DFT results

## ordered Hf0.5Zr0.5O2 (Pc), Ta on the Hf site, polar orthorhombic phase, Hf and Zr in alternate (001) planes, charge -2, spin 1/2, about C1 symmetry, nucleus: Zr with 7 O at 2.04 to 2.25 Å, 3.4 Å from the atom with the most spin
PBEsol on HSE06 geometries results
remark: not checked against measurements; this charge is never the stable one
e²qQ/h (⁹¹Zr): 24.9 MHz

## monoclinic zirconium(IV) oxide, Ag on the Zr site, spin-polarized, total moment 1 μB at charge state +2 and 0 μB at charge state +1, not the lowest-energy structure but a metastable one at charge state +1
DD-r2SCAN + one-dimensional multiphonon theory with HSE06 coupling results
remark: the same atoms are lower as another defect; the host also self-traps holes; from an extrapolated curve; such values missed their lab check badly, and real capture can be far faster
hole capture cross-section σp at 300 K via direct multiphonon emission, defect charge q = +1 before capture: 2e-18 cm²

## the aqueous cleavage of the Si-O bond of Si(CH3)(OH)2-OSiH3 (a cluster model of a low-k organosilicate) by OH⁻, no further explicit waters, etchant at 1 mol/L, associative path
ωB97M-V/SMD//B3LYP-D4 results
remark: this method missed its lab check; the change with temperature is unreliable; with so few waters the barrier may be far off
Gibbs free energy barrier at 80 °C (largest rise from the reactants or any preceding minimum): 57.6 kJ mol⁻¹
per-bond log10 TST rate (rate in s⁻¹) for 1 M etchant at T = 80 °C: 4.3

## Pd diffusion along the coincidence interface of Cu(111) with Ti-terminated TiN(111), matched at 4:3 surface cells, rotated by 30°, TiN strained by -2.4% and -2.4%
r2SCAN meta-GGA results
remark: this method missed its lab check; an idealized interface; may depend on the cell's width
relative stability of the Pd interstitial/interstitialcy (energy above the lowest-energy Pd state there): 3.28 eV